Computed values

compound	symmetry	theory	remark	harmonic mean of the directional hole effective masses [m₀]
SiGeO₄	P1	DFT-PBEsol	doubtful	5.367